DFT results

α-quartz SiO2 (space group P3221), interstitial N, net spin 0 μB at charge -1 and 1 μB at charge -2, in a metastable form at charge -1
functional: r²SCAN
remark: a lower electronic state was found; one charge is never the lowest (negative U); one vibration describes it poorly; from an extrapolated curve; such values missed their lab check
Huang–Rhys factor in charge state -2, starting from the geometry of charge state -1: 110

the reaction Al(N(CH3)2)2(Cp)* → Al(N(CH3)2)2* + (Cp)* on Al/Sc-terminated Al3Sc(111)
functional: harmonic transition-state theory on optB88-vdW//rev-vdW-DF2
remark: the same calculation in rev-vdW-DF2 missed its lab check on barriers
log10 of the rate constant of the forward reaction in s⁻¹ at 200 °C: 11.1
log10 of the rate constant of the forward reaction in s⁻¹ at 300 °C: 11.7
log10 of the rate constant of the forward reaction in s⁻¹ at 400 °C: 12.0
log10 kb (s⁻¹ per site, unit coverages) at 300 °C: 3.0
log10 of the reactive sticking coefficient at 300 °C: 0.0

amorphous InGaZnO4, Ga atom (bonded to 4 O; 3.70 Å from the defect) at interstitial H (charge -1; as H on metal; nearest metals Zn at 1.6 Å, Zn at 1.7 Å, In at 3.2 Å, In at 3.2 Å and Ga at 3.3 Å)
functional: r²SCAN
remark: such values missed their lab check; a learned potential made the glass; usually not the lowest form at this charge
nuclear quadrupole coupling constant C_Q of ⁷¹Ga: 23.0 MHz
EFG tensor asymmetry: 0.79

BaRh3Pb6 (space group Cmcm, orthorhombic), crystal structure from r2SCAN, cell edges c, a, b in order of increasing length
functional: r2SCAN + spin-orbit coupling
average Fermi velocity: 4.48 ×10⁵ m/s

amorphous 1:3:2 indium-gallium-zinc oxide, O atom (neighbours Ga at 1.88 Å (which has 4 O), Ga at 1.90 Å (4 O), Ga at 1.99 Å (5 O); 3.3 Å from the defect) at an O vacancy (charge +2; the missing O was bonded to 1 In, 1 Ga and 1 Zn; nearest metals Zn at 2.4 Å, In at 2.5 Å, Ga at 2.8 Å, Zn at 3.1 Å and Zn at 3.3 Å), broadened by 1 eV, energy scale aligned to the experimental peak of ZnO
functional: r2SCAN with a full core hole
remark: not checked against measurements; a learned potential made the glass
maximum cross-section σ_max of the 1st of 3 O K-edge absorption peaks: 1.26 Mb
O K-edge absorption cross section at the 2nd of 3 peaks: 0.59 Mb
σ_abs at the 3rd of 3 O K-edge peaks: 0.65 Mb

CN on Te's site in free-standing monolayer 2H-MoTe2
functional: HSE
remark: the spin is unsure; may be a broken-symmetry spin state; such sites, shapes and spins missed their lab check
overall spin moment when the charge is -1: 0.0 μB

β-Si3N4, Se on the N site, most stable geometry for each charge state
functional: r²SCAN
remark: not checked against measurements
minimum principal component of the elastic dipole tensor, charge state +1, Fermi level at the valence band maximum (positive for expansion): 9.0 eV
second-largest principal value of the elastic dipole tensor Pij at q = +1 with the Fermi level at the valence band edge (positive sign for expansion): 20.4 eV
largest principal value of the elastic dipole tensor in charge state +1 with the Fermi level at the VBM (positive for lattice expansion): 26.6 eV

Ag at the (10-11)[1-210] symmetric tilt grain boundary in hcp Ru, one solute atom per 0.66 nm²
functional: GGA-PBEsol
remark: only its sign in r2SCAN was checked against measurements
change in ideal work of separation per segregant atom, Rice-Wang thermodynamic model, segregant at its most favourable site on either fracture surface (negative if embrittling): -1.75 eV

gaseous Nb(O)Me3, name: trimethyloxoniobium
functional: CCSD(T)//ωB97X-D3(BJ)
remark: not checked against measurements
IE_v: 10.12 eV
adiabatic ionisation energy: 9.28 eV
VEA: -0.01 eV
adiabatic electron affinity EA_ad: 0.67 eV
anion vertical detachment energy: 1.10 eV

Mo(110) (clean surface), Cu atom (in C10H14CuO4; bonded to O and C, and to 3 Mo of the surface) of the adsorbed product of the step Cu(acac)2 → Cu(acac)* + acac*, areal coverage of 0.89 per square nanometer
functional: RPBE ΔSCF on r2SCAN+rVV10 geometries
remark: its lab check passed, but had no case like this; its calibration, in a metal, may not carry over; the product may have lower forms; less sure for a transition metal in a compound
Cu 2p3/2 core-electron binding energy (CEBE) from EF on a scale anchored to one measured line: 932.69 eV

Cu (space group Fm-3m, cubic), Mg-F complex formed by replacing two Cu atoms with one Mg and one F, 108-site cell, d_pair = 1.90 Å, site-to-site distance 2.53 Å, 4 host neighbors in common
functional: r²SCAN
relaxation volume difference ΔΩ_rel (pair minus sum of isolated defects): 1.1 Å³
maximum host-atom displacement: 0.15 Å
q_Bader(Mg): 1.56 e
minimum Mg-Cu distance: 2.59 Å
displacement of Mg from the ideal lattice site: 0.05 Å
q_Bader(F): -0.81 e

Sn adatom on free-standing N-doped monovacancy graphene, with the 3 atoms around the C vacancy replaced by N, transition-state structure for through-plane migration across the sheet
functional: r2SCAN+rVV10
distance of the atom from the monolayer mid-plane: 0.17 Å
QTAIM charge of Sn: 1.83 e
Sn magnetic moment (Hirshfeld): 0.04 μB
total spin moment of the cell: 1 μB
shortest Sn-C distance: 2.00 Å
shortest Sn-N distance: 2.01 Å